Computed values

Task: estimate the PET-OMat-S (machine-learned potential) result for Zr4CoSe8 (space group C2/m, monoclinic).
Answer: lowest Γ-point phonon frequency excluding acoustic modes (imaginary reported as negative) 81.95 cm⁻¹

Task: estimate the r2SCAN result for plutonium (space group Fddd, orthorhombic) ((010) biaxial strain, ε = +3.6%) (remark: doubtful).
Answer: lowest Γ-point phonon frequency excluding acoustic modes (imaginary reported as negative) 114.5 cm⁻¹

Q: What does HSE06+D3(BJ) give for monoclinic tetrabromomethane (space group C2/c, monoclinic) (at a pressure of 4 GPa)?
A: The lowest Γ-point phonon frequency excluding acoustic modes (imaginary reported as negative) is 23.54 cm⁻¹.

Q: What does vdW-DF-cx give for Sr2TeCl2 (space group R-3m, rhombohedral)?
A: The lowest Γ-point phonon frequency excluding acoustic modes (imaginary reported as negative) is 72.68 cm⁻¹.

Q: What does PBEsol give for FeNiSn (space group F-43m, cubic)?
A: The lowest Γ-point phonon frequency excluding acoustic modes (imaginary reported as negative) is 177.4 cm⁻¹.

Task: estimate the PET-OMat-S (machine-learned potential) result for caesium iodate (space group R3m, rhombohedral) ((0001) biaxial strain, ε = -0.8%).
Answer: lowest Γ-point phonon frequency excluding acoustic modes (imaginary reported as negative) 66.68 cm⁻¹

Q: What does PBEsol give for PtRh3Al (space group Imm2, orthorhombic)?
A: The lowest Γ-point phonon frequency excluding acoustic modes (imaginary reported as negative) is 91.76 cm⁻¹.

Q: What does rVV10 give for Hf2VTe6 (space group C2/m)?
A: The lowest Γ-point phonon frequency excluding acoustic modes (imaginary reported as negative) is 41.61 cm⁻¹.

Task: estimate the EAM (force field) result for Fe3Cu2 (space group P-3m1, trigonal).
Answer: lowest Γ-point phonon frequency excluding acoustic modes (imaginary reported as negative) 119.9 cm⁻¹

Task: estimate the MACE-MPA-0 (machine-learned potential) result for CaSbO3 (space group C2/m, monoclinic).
Answer: lowest Γ-point phonon frequency excluding acoustic modes (imaginary reported as negative) -34.96 cm⁻¹

Task: estimate the MACE-MPA-0 (machine-learned potential) result for Hf2MoIn (space group P4/mmm).
Answer: lowest Γ-point phonon frequency excluding acoustic modes (imaginary reported as negative) 72.53 cm⁻¹

Q: What does r2SCAN give for YCo2Sb2 (space group I4/mmm, tetragonal)?
A: The lowest Γ-point phonon frequency excluding acoustic modes (imaginary reported as negative) is 74.27 cm⁻¹.

Task: estimate the PBEsol result for YGaAl2N4 (space group C2/m, monoclinic).
Answer: lowest Γ-point phonon frequency excluding acoustic modes (imaginary reported as negative) 115.9 cm⁻¹

Q: What does PET-OMat-S (machine-learned potential) give for Cs2CdClI3 (space group Immm, orthorhombic)?
A: The lowest Γ-point phonon frequency excluding acoustic modes (imaginary reported as negative) is 22.02 cm⁻¹.

Q: What does MACE-MPA-0 (machine-learned potential) give for V6PdGa (space group Pm-3, cubic)?
A: The lowest Γ-point phonon frequency excluding acoustic modes (imaginary reported as negative) is 90.18 cm⁻¹.

Q: What does PBEsol+D3(BJ)-ATM give for Cd7Al (space group Fm-3m, cubic)?
A: The lowest Γ-point phonon frequency excluding acoustic modes (imaginary reported as negative) is 44.02 cm⁻¹.

Task: estimate the PET-MAD-S 1.6 (machine-learned potential) result for CsCdGaP2 (space group C2/m).
Answer: lowest Γ-point phonon frequency excluding acoustic modes (imaginary reported as negative) 42.52 cm⁻¹

Q: What does PET-OMat-S (machine-learned potential) give for ordered Ga0.5Al0.5As0.75Sb0.25 (space group P3m1, trigonal)?
A: The lowest Γ-point phonon frequency excluding acoustic modes (imaginary reported as negative) is 38.46 cm⁻¹.

Task: estimate the PET-OMat-S (machine-learned potential) result for MnFe2PtCo2 (space group Cmmm, orthorhombic).
Answer: lowest Γ-point phonon frequency excluding acoustic modes (imaginary reported as negative) 67.12 cm⁻¹

Q: What does HSE06 give for Y3PdIn5 (space group P-62m)?
A: The lowest Γ-point phonon frequency excluding acoustic modes (imaginary reported as negative) is 70.52 cm⁻¹.

Task: estimate the MACE-MPA-0 (machine-learned potential) result for Ta3Ru3Cu4 (space group P3m1, trigonal).
Answer: lowest Γ-point phonon frequency excluding acoustic modes (imaginary reported as negative) 25.04 cm⁻¹

Q: What does HSE06 give for TaZnAl2 (space group I-4m2)?
A: The lowest Γ-point phonon frequency excluding acoustic modes (imaginary reported as negative) is 137.7 cm⁻¹.

Task: estimate the MACE-MPA-0 (machine-learned potential) result for CdBe3Se2Te2 (space group R3m).
Answer: lowest Γ-point phonon frequency excluding acoustic modes (imaginary reported as negative) 40.33 cm⁻¹

Q: What does PET-OMat-S (machine-learned potential) give for ordered Ti2InSn2.5Ge0.5 (space group Cm, monoclinic)?
A: The lowest Γ-point phonon frequency excluding acoustic modes (imaginary reported as negative) is 40.67 cm⁻¹.